DFT results

We ran RPBE//rev-vdW-DF2 on Rh(CO)4 on CO-precovered Rh(111) (4.0 CO/nm²) (1.01 nm² of surface per periodic cell) (remark: the same calculation in rev-vdW-DF2 missed its lab check on clean surfaces; a ligand is bound by another atom than usual) and found that its ΔE_f [Rh(s), CH4(g), H2O(g), H2(g) reference] is 6.61 eV and its shift in adsorption energy vs. the clean surface (positive if weaker) is 0.39 eV.
When Al(CH3CH(CH2)CH3) adsorbate on IrAl(110) with mixed Al/Ir termination is calculated with RPBE//rev-vdW-DF2 (remark: the same calculation in rev-vdW-DF2 missed its lab check), the formation energy w.r.t. Al(s) + CH4(g) + H2(g) is 1.55 eV.
We ran optB88-vdW//rev-vdW-DF2 on SiFCH3 adsorbed on the Co/Si termination of CoSi(100) (remark: the same calculation in rev-vdW-DF2 missed its lab check) and found that its formation energy with CH4(g), SiH4(g), HF(g) and H2(g) as reference species is -1.76 eV.
We ran r2SCAN+rVV10//rev-vdW-DF2 on OH* on PhEt-covered Mo(110) (1.7 PhEt nm⁻²) (1.75 nm² cell, PhEt: ethylbenzene) (remark: the same calculation in rev-vdW-DF2 missed its lab check on clean surfaces; the search may have missed a lower arrangement of the layer) and found that its ΔE_form (ref. H2O(g) and H2(g)) is -1.36 eV.
When adsorbed CH3CH2C(O)CCHCHC on Co(0001) is calculated with optB88-vdW//rev-vdW-DF2 (remark: the same calculation in rev-vdW-DF2 missed its lab check), the formation energy E_f with respect to gaseous CH4, H2O and H2 is 6.70 eV.
When an aluminum adatom on the (331) face of fcc aluminum (unreconstructed surface, larger 135-site supercell) is calculated with r²SCAN (remark: not checked against measurements), the energy of formation relative to the bulk is 0.19 eV.
We ran HSE on interstitial O in amorphous In-Ga-Zn oxide (In:Ga:Zn = 10:1:1) (mean over 5 sites with 3 In around the defect's anion, Fermi level at the conduction band minimum, against ½O2) (remark: a learned potential made the glass; not checked against measurements, and a related check on crystals missed) and found that its charged-state formation energy (q = -2) is 0.09 eV.
When CHCHCCHCHC adsorbed on W(110) is calculated with RPBE//rev-vdW-DF2 (remark: the same calculation in rev-vdW-DF2 missed its lab check), the ΔE_form (ref. CH4(g) and H2(g)) is 5.78 eV.
We ran r2SCAN+rVV10//rev-vdW-DF2 on Ru(cod)(CO) adsorbed on Ru(0001) (cod: 1,5-cyclooctadiene) (remark: the same calculation in rev-vdW-DF2 missed its lab check) and found that its ΔE_f [Ru(s), CH4(g), H2O(g), H2(g) reference] is 8.74 eV.
When interstitial hydrogen close to the interface of a-HfO2 on 1L MoS2 (5.9 Å into the amorphous HfO2 from interface 2, bonded to 1 O at charge +1, bonded to 2 Hf at charge -1, Fermi level at the VBM of monolayer MoS2, against H2 molecules) is calculated with HSE06+D3(BJ) (remark: one site in one model; not converged with the cell's size; not checked against measurements), the ΔH_f (q = +1) is -2.72 eV.
When a single H2O inserted as an intact molecule or an OH pair into a low-density (4.75 g/cm³) a-InGaZnO4 model (at a site beside a void where it rests at charge 0 as two hydroxyls, with O bonded to Zn at 2.00 Å, In at 2.30 Å, In at 2.51 Å, and O bonded to Zn at 2.01 Å, In at 2.19 Å, Fermi level at the conduction band minimum, against water vapour) is calculated with HSE06 (relaxed in HSE06) (remark: a learned potential made the glass; not checked against measurements, and a related check on crystals missed; without dispersion; one site in one model), the charged-state formation energy (q = 0) is -0.90 eV.
We ran HISS on fluorine substituting for oxygen in amorphous indium gallium zinc oxide (In:Ga:Zn = 4:1:1) (at an O site with original bond lengths of 1.85 and 1.87 Å (Ga–O) and 2.13 Å (In–O), E_F at the CBM, relative to ½F2 and ½O2) (remark: a learned potential made the glass; not checked against measurements; one site in one model; includes a lasting rearrangement of the glass) and found that its charged-state formation energy (q = -1) is 2.39 eV.
We ran optB88-vdW//rev-vdW-DF2 on CH2CCH adsorbed on N-terminated ε-TaN(10-11) (remark: the same calculation in rev-vdW-DF2 missed its lab check) and found that its ΔE_form (ref. CH4(g) and H2(g)) is 1.40 eV.
When interstitial O in amorphous In-Ga-Zn-O with an In:Ga:Zn atomic ratio of 5:1:6 (at a site where it rests at charge 0 as a peroxide ion, with O bonded to Zn at 2.05 Å, Zn at 2.16 Å, In at 2.22 Å, and O bonded to Zn at 1.94 Å, Zn at 2.24 Å, In at 2.32 Å, Zn at 2.46 Å, Fermi level at the conduction band minimum, against ½O2) is calculated with HSE (remark: a learned potential made the glass; not checked against measurements, and a related check on crystals missed; one site in one model), the charged-state formation energy (q = 0) is 0.97 eV and the charged-state formation energy (q = -2) is -0.39 eV.
We ran optB88-vdW//rev-vdW-DF2 on C2 adsorbed on tetragonal MoSi2(110) with mixed Mo/Si termination (remark: the same calculation in rev-vdW-DF2 missed its lab check) and found that its ΔE_form (ref. CH4(g) and H2(g)) is 3.16 eV.
When Cl interstitial in an amorphous In-Zn mixed oxide (In:Zn = 5:1 by moles of metal) (site optimized at q = -1 to chloride, Cl bound to In neighbors at 2.56 Å, 2.76 Å and 2.94 Å, ε_F at the CBM, Cl chemical potential from ½Cl2) is calculated with r²SCAN (remark: a learned potential made the glass; not checked against measurements; one site in one model), the charged-state formation energy (q = -1) is -0.63 eV.
When H_i near the SiO2/4H-SiC interface on the polar c-plane faces (2.0 Å into the amorphous SiO2 from interface 2, the C face, (000-1), of 4H-SiC against SiO2, bonded to 1 O at charge +1, bonded to 1 C at charge -1, Fermi level at the VBM of 4H-SiC, against H2 molecules) is calculated with HSE (remark: one site in one model; the H stays a proton, with its electrons on the stack's own atoms; not checked against measurements), the ΔH_f (q = 0) is 0.64 eV.
When Mo(NH)(PF3) adsorbed on Mo/N-terminated β-Mo2N(001) is calculated with optB88-vdW//rev-vdW-DF2 (remark: the same calculation in rev-vdW-DF2 missed its lab check; some starts fell apart, so it may be short-lived), the formation energy with Mo(s), HF(g), PH3(g), NH3(g) and H2(g) as reference species is -2.58 eV.
When self-trapped holes (a peroxide at charge +2) in amorphous In-Ga oxide (In:Ga = 3:1) (on atoms within a few Å of an O site at the top of the valence band, originally bonded to In at 2.03 Å, In at 2.05 Å, In at 2.21 Å, Fermi level at the conduction band minimum, against the perfect film) is calculated with HISS (remark: a learned potential made the glass; not checked against measurements, and a related check on crystals missed; a single hole may be bound too weakly; one site in one model; a lower form of another sort isn't counted), the charged-state formation energy (q = +1) is 2.23 eV.
We ran rev-vdW-DF2 on cyclo[CCCH2CHCCCHCH2] adsorbed on Ir(211) (remark: this method missed its lab check) and found that its ΔE_form (ref. CH4(g) and H2(g)) is 7.24 eV.
When Cp adsorbed on Si-terminated CoSi2(111) precovered with 16.1 Si per nm² (1.12 nm² cell) is calculated with rev-vdW-DF2 (remark: this method missed its lab check on clean surfaces), the ΔE_form (ref. CH4(g) and H2(g)) is 5.12 eV and the shift in adsorption energy vs. the clean surface (positive if weaker) is -0.28 eV.
When N on O's site in amorphous In-Ga-Zn oxide (In:Ga:Zn = 1:4:1) (at an O site originally bonded to Ga at 1.87 Å, Ga at 2.10 Å, In at 2.18 Å, Fermi level at the conduction band minimum, against ½N2 and ½O2) is calculated with HISS (remark: a learned potential made the glass; not checked against measurements, and a related check on crystals missed; a single hole may be bound too weakly; one site in one model), the charged-state formation energy (q = 0) is 4.29 eV.
When SiH3 adsorbed on Ni/Si-terminated NiSi(111) precovered with 5.2 CH3 per nm² (1.16 nm² cell) is calculated with RPBE//rev-vdW-DF2 (remark: the same calculation in rev-vdW-DF2 missed its lab check on clean surfaces), the ΔE_form (ref. SiH4(g) and H2(g)) is 0.36 eV and the shift in adsorption energy vs. the clean surface (positive if weaker) is 0.89 eV.
We ran optB88-vdW//rev-vdW-DF2 on CHCHC adsorbed on the (111) facet of NiSi2 with Si as the terminating layer (remark: the same calculation in rev-vdW-DF2 missed its lab check) and found that its ΔE_form (ref. CH4(g) and H2(g)) is 3.98 eV.